Ag3Au4Ga (I4/mmm, tetragonal) by r2SCAN => energy of formation -0.07 eV/atom
La3Ni2Pt13 (P6/mmm, hexagonal) by r2SCAN => energy of formation -0.79 eV/atom
Rh9PdPt2 (P4/mmm, tetragonal) by r2SCAN => energy of formation 0.02 eV/atom
C13H18N2O4 (P-1, triclinic) by r2SCAN+rVV10 => energy of formation -0.35 eV/atom
CeScSb (I4/mmm, tetragonal) by r2SCAN+rVV10 => energy of formation -0.96 eV/atom
CsAgH2Cl4 (I222) by r2SCAN+rVV10 => energy of formation -1.06 eV/atom
Ca4SbTe3 (Pm-3m, cubic) by r2SCAN+rVV10 => energy of formation -1.61 eV/atom
ordered PtGe0.75Si0.25 (Pm, monoclinic) by r2SCAN => energy of formation -0.52 eV/atom